First-principles data

## diamond cubic Si (Fd-3m), Pt on Si's site next to interstitial O, charge +1, spin 1/2, about Cs symmetry, nucleus: Si with 4 Si at 2.35 to 2.37 Å, 5.89 Å from the atom with the most spin, mean of 2 alike
r2SCAN on HSE06 geometries results
remark: probably depends on the cell's size; the isotropic part lacks core polarization
²⁹Si isotropic hyperfine coupling constant: -5.92 MHz
anisotropic ²⁹Si hyperfine constant b (A∥ = a + 2b): -1.83 MHz

## α-Al2O3 (R-3c), P on O's site, neutral, 1 unpaired electron, averaged over directions
PBEsol (partly with r2SCAN force constants) + T-matrix and Boltzmann transport results
remark: the same calculation in r2SCAN missed its lab check; leaves out scattering by the defect's spin or reorientation
κph (T = 300 K, n_def = 1 × 10¹⁷ cm⁻³): 36.4 W/mK
phonon heat conductivity for 1 × 10¹⁸ defects per cubic centimetre at 300 K: 36.3 W/mK
κ_lat(300 K) at a defect concentration of 1×10¹⁹ cm⁻³: 35.0 W/mK
lattice thermal conductivity κL (300 K, 1e20 defects/cm³): 27.4 W/mK
lattice thermal conductivity κL (300 K, 1e21 defects/cm³): 14.0 W/mK

## bare Ru(0001), reaction [C4H8S]H* + RuO4 → [C4H8S]ORuO2(OH)* at a full inhibitor layer of butanethiol (bound by BuSH → C4H9S* + ½ H2; 5.7 per nm²), 1.57 nm² cell, gas at 10 Pa
transition-state theory on rev-vdW-DF2//r2SCAN+rVV10 results
remark: not checked against measurements; each molecule is taken to wait as the bound ion; the adsorbed precursor is ionized, so this holds only at about one per cell; with estimated vibrations
log10(net TOF / s⁻¹) at 150 °C, without competing reactions: -4.4
log10(net TOF / s⁻¹) at 250 °C, without competing reactions: -3.5
log10(net TOF / s⁻¹) at 350 °C, without competing reactions: -2.9

## wurtzite GaN (P63mc), Mo on Ga's site, charge +1, 2 unpaired electrons
HSE06 (partly with r2SCAN force constants) + T-matrix results
remark: not checked against measurements; the defect's scattering is probably a little low; a weak resonance can come from the cell's size; leaves out scattering by the defect's spin or reorientation; from a small supercell, whose images affect the defect strongly
phonon frequency at the scattering resonance: 3.2 THz